Calculated properties

formula & symmetry & case & functional & remark & result \\
\hline
BaInCrF$_{6}$ & P3m1, no. 156 & neutral interstitial indium, periodic cell with 54 atoms & DFT (r2SCAN) & - & net spin magnetic moment per cell 19 Bohr magnetons; maximum spin magnetic moment on a single atom 3.078 Bohr magnetons \\
ZrPtIn$_{5}$ & P4/mmm, no. 123 & iron replacing platinum, 1/4 substitution & hybrid DFT (HSE06) & doubtful & net spin magnetic moment per cell 1.908 Bohr magnetons \\
stishovite (SiO$_{2}$) & P4$_{2}$/mnm, no. 136 & arsenic replacing silicon, 1/8 substitution & PBEsol+D3 & doubtful & net spin magnetic moment per cell 0.500 Bohr magnetons; maximum spin magnetic moment on a single atom 0.153 Bohr magnetons \\
MoCrPt$_{14}$ & P4/mmm, no. 123 & neutral vacant platinum site (site 3 of 5), periodic cell with 32 atoms & BEEF-vdW & doubtful & net spin magnetic moment per cell 4.512 Bohr magnetons \\
KPbP & P63mc & C substituting for P, 12.5% C & PBEsol+D3(BJ) & doubtful: the moment doesn't fit the electron count, so bands are partly filled on this k-mesh & net spin magnetic moment per cell 0.778 Bohr magnetons; maximum spin magnetic moment on a single atom 0.485 Bohr magnetons \\
Mg2VO4 & Fd-3m & Re substituting for Mg, 1 in 8 & hybrid DFT (HSE06) & doubtful & net spin magnetic moment per cell 3 Bohr magnetons; maximum spin magnetic moment on a single atom 2.251 Bohr magnetons \\
ordered Sc$_{0.4}$Ga$_{0.2}$Al$_{0.4}$N & R3m, no. 160 & cadmium replacing aluminum (site 2 of 2), 1/8 substitution & DFT (r2SCAN) & - & net spin magnetic moment per cell 1 Bohr magnetons; maximum spin magnetic moment on a single atom 0.118 Bohr magnetons \\
GaAs & - & copper replacing gallium, 1/16 substitution & hybrid DFT (HSE06) & doubtful & net spin magnetic moment per cell 0.250 Bohr magnetons; maximum spin magnetic moment on a single atom 0.030 Bohr magnetons \\